DFT results

With G0W0@r2SCAN (with r2SCAN's spin-orbit coupling added), we obtain for Si1 Te2 in I-42d, no. 122 a calculated least direct gap by G0W0 with spin-orbit coupling of 1.79 eV and a calculated excess of the least direct gap over the band gap by G0W0 with spin-orbit coupling of 0.40 eV.

With G0W0@r2SCAN (with r2SCAN's spin-orbit coupling added), we obtain for ordered PbZr0.5Ti0.5O3 in P4mm, no. 99 a calculated least direct gap by G0W0 with spin-orbit coupling of 3.86 eV and a calculated excess of the least direct gap over the band gap by G0W0 with spin-orbit coupling of 0.26 eV.

With G0W0@r2SCAN (with r2SCAN's spin-orbit coupling added), we obtain for HgGa4As4S in R3m a calculated least direct gap by G0W0 with spin-orbit coupling of 1.08 eV and a calculated excess of the least direct gap over the band gap by G0W0 with spin-orbit coupling of 0.00 eV.

With G0W0@r2SCAN (with r2SCAN's spin-orbit coupling added), we obtain for Cl1 In5 Se5 in P2_1/m, no. 11 a calculated least direct gap by G0W0 with spin-orbit coupling of 1.68 eV and a calculated excess of the least direct gap over the band gap by G0W0 with spin-orbit coupling of 0.06 eV.

Calculations on Ba4 O6 Zr1 in R-3c, no. 167 with G0W0@r2SCAN (with r2SCAN's spin-orbit coupling added) yield a calculated least direct gap by G0W0 with spin-orbit coupling of 4.99 eV and a calculated excess of the least direct gap over the band gap by G0W0 with spin-orbit coupling of 0.00 eV.

Calculations on ordered AlSb0.5As0.5 in P-4m2, no. 115 with G0W0@r2SCAN (with r2SCAN's spin-orbit coupling added) yield a calculated least direct gap by G0W0 with spin-orbit coupling of 1.45 eV and a calculated excess of the least direct gap over the band gap by G0W0 with spin-orbit coupling of 0.00 eV.

Calculations on O8 Sn1 Zr3 in P1, no. 1 with G0W0@r2SCAN (with r2SCAN's spin-orbit coupling added) yield a calculated least direct gap by G0W0 with spin-orbit coupling of 5.52 eV and a calculated excess of the least direct gap over the band gap by G0W0 with spin-orbit coupling of 0.02 eV.

Calculations on KWSbO6 in Ima2 with G0W0@r2SCAN (with r2SCAN's spin-orbit coupling added) yield a calculated least direct gap by G0W0 with spin-orbit coupling of 5.16 eV and a calculated excess of the least direct gap over the band gap by G0W0 with spin-orbit coupling of 0.12 eV.

With G0W0@r2SCAN (with r2SCAN's spin-orbit coupling added), we obtain for As1 S2 in P2_1, no. 4 a calculated least direct gap by G0W0 with spin-orbit coupling of 2.36 eV and a calculated excess of the least direct gap over the band gap by G0W0 with spin-orbit coupling of 0.00 eV.

With G0W0@r2SCAN (with r2SCAN's spin-orbit coupling added), we obtain for ordered Ge0.25Si0.75O2 in P3_221, no. 154 a calculated least direct gap by G0W0 with spin-orbit coupling of 8.89 eV and a calculated excess of the least direct gap over the band gap by G0W0 with spin-orbit coupling of 0.04 eV.

With G0W0@r2SCAN (with r2SCAN's spin-orbit coupling added), we obtain for ordered In0.25Al0.75Te in P6_3mc, no. 186 a calculated least direct gap by G0W0 with spin-orbit coupling of 2.45 eV and a calculated excess of the least direct gap over the band gap by G0W0 with spin-orbit coupling of 0.46 eV.

With G0W0@r2SCAN (with r2SCAN's spin-orbit coupling added), we obtain for Mg3GeN3 in R-3 a calculated least direct gap by G0W0 with spin-orbit coupling of 3.73 eV and a calculated excess of the least direct gap over the band gap by G0W0 with spin-orbit coupling of 0.26 eV.

With G0W0@r2SCAN (with r2SCAN's spin-orbit coupling added), we obtain for As1 Os1 P1 in P2/m, no. 10 a calculated least direct gap by G0W0 with spin-orbit coupling of 1.25 eV and a calculated excess of the least direct gap over the band gap by G0W0 with spin-orbit coupling of 0.23 eV.

With G0W0@r2SCAN (with r2SCAN's spin-orbit coupling added), we obtain for O7 Sb1 Y3 in Cmcm, no. 63 a calculated least direct gap by G0W0 with spin-orbit coupling of 5.77 eV and a calculated excess of the least direct gap over the band gap by G0W0 with spin-orbit coupling of 0.26 eV.

Calculations on Hf1 O5 Sc2 in Cmcm, no. 63 with G0W0@r2SCAN (with r2SCAN's spin-orbit coupling added) yield a calculated least direct gap by G0W0 with spin-orbit coupling of 7.43 eV and a calculated excess of the least direct gap over the band gap by G0W0 with spin-orbit coupling of 0.07 eV.

With G0W0@r2SCAN (with r2SCAN's spin-orbit coupling added), we obtain for Br3 Li1 Sn1 in R3c, no. 161 a calculated least direct gap by G0W0 with spin-orbit coupling of 4.79 eV and a calculated excess of the least direct gap over the band gap by G0W0 with spin-orbit coupling of 0.02 eV.

With G0W0@r2SCAN (with r2SCAN's spin-orbit coupling added), we obtain for S3 Sn1 Zr1 in Pnma, no. 62 a calculated least direct gap by G0W0 with spin-orbit coupling of 1.54 eV and a calculated excess of the least direct gap over the band gap by G0W0 with spin-orbit coupling of 0.00 eV.

With G0W0@r2SCAN (with r2SCAN's spin-orbit coupling added), we obtain for ordered Mg0.75Zn0.25O in Pm-3m, no. 221 a calculated least direct gap by G0W0 with spin-orbit coupling of 6.41 eV and a calculated excess of the least direct gap over the band gap by G0W0 with spin-orbit coupling of 1.27 eV.

With G0W0@r2SCAN, we obtain for alpha-Mg2SiO4 a calculated least direct gap by G0W0 with spin-orbit coupling of 8.40 eV and a calculated excess of the least direct gap over the band gap by G0W0 with spin-orbit coupling of 0.00 eV.

With G0W0@r2SCAN (with r2SCAN's spin-orbit coupling added), we obtain for Al4 As4 Cd1 S1 in Cm, no. 8 a calculated least direct gap by G0W0 with spin-orbit coupling of 2.78 eV and a calculated excess of the least direct gap over the band gap by G0W0 with spin-orbit coupling of 0.04 eV.

Calculations on NaSrAs in P-62m with G0W0@r2SCAN (with r2SCAN's spin-orbit coupling added) yield a calculated least direct gap by G0W0 with spin-orbit coupling of 1.90 eV and a calculated excess of the least direct gap over the band gap by G0W0 with spin-orbit coupling of 0.00 eV.

Calculations on corundum-type Mg4Nb2O9 with G0W0@r2SCAN (with r2SCAN's spin-orbit coupling added) yield a calculated least direct gap by G0W0 with spin-orbit coupling of 6.07 eV and a calculated excess of the least direct gap over the band gap by G0W0 with spin-orbit coupling of 0.00 eV.

Calculations on LuScO3 in P63cm with G0W0@r2SCAN (with r2SCAN's spin-orbit coupling added) yield a calculated least direct gap by G0W0 with spin-orbit coupling of 5.48 eV and a calculated excess of the least direct gap over the band gap by G0W0 with spin-orbit coupling of 0.00 eV.

Calculations on NaZn2GaSe4 in I-42m with G0W0@r2SCAN (with r2SCAN's spin-orbit coupling added) yield a calculated least direct gap by G0W0 with spin-orbit coupling of 2.72 eV and a calculated excess of the least direct gap over the band gap by G0W0 with spin-orbit coupling of 0.00 eV.

With G0W0@r2SCAN (with r2SCAN's spin-orbit coupling added), we obtain for Al1 Bi1 Cl4 Te1 in I-4, no. 82 a calculated least direct gap by G0W0 with spin-orbit coupling of 2.33 eV and a calculated excess of the least direct gap over the band gap by G0W0 with spin-orbit coupling of 0.02 eV.

With G0W0@r2SCAN (with r2SCAN's spin-orbit coupling added), we obtain for Li1 Sb1 Sr1 in Pnma, no. 62 a calculated least direct gap by G0W0 with spin-orbit coupling of 1.51 eV and a calculated excess of the least direct gap over the band gap by G0W0 with spin-orbit coupling of 0.00 eV.

Calculations on Al1 F3 H2 Rb2 in Cmmm, no. 65 with G0W0@r2SCAN (with r2SCAN's spin-orbit coupling added) yield a calculated least direct gap by G0W0 with spin-orbit coupling of 8.06 eV and a calculated excess of the least direct gap over the band gap by G0W0 with spin-orbit coupling of 0.00 eV.

Calculations on Ga4 Se7 Sr1 in Pc, no. 7 with G0W0@r2SCAN (with r2SCAN's spin-orbit coupling added) yield a calculated least direct gap by G0W0 with spin-orbit coupling of 3.01 eV and a calculated excess of the least direct gap over the band gap by G0W0 with spin-orbit coupling of 0.00 eV.

With G0W0@r2SCAN (with r2SCAN's spin-orbit coupling added), we obtain for As1 La1 O4 in I4_1/a, no. 88 a calculated least direct gap by G0W0 with spin-orbit coupling of 7.76 eV and a calculated excess of the least direct gap over the band gap by G0W0 with spin-orbit coupling of 0.00 eV.

Calculations on BaTe3 in P-421m with G0W0@r2SCAN (with r2SCAN's spin-orbit coupling added) yield a calculated least direct gap by G0W0 with spin-orbit coupling of 1.62 eV and a calculated excess of the least direct gap over the band gap by G0W0 with spin-orbit coupling of 0.00 eV.

With G0W0@r2SCAN (with r2SCAN's spin-orbit coupling added), we obtain for La1 S3 Sc1 in Pnma, no. 62 a calculated least direct gap by G0W0 with spin-orbit coupling of 3.37 eV and a calculated excess of the least direct gap over the band gap by G0W0 with spin-orbit coupling of 0.00 eV.

Calculations on LiCl in P63mc with G0W0@r2SCAN yield a calculated least direct gap by G0W0 with spin-orbit coupling of 9.38 eV and a calculated excess of the least direct gap over the band gap by G0W0 with spin-orbit coupling of 0.00 eV.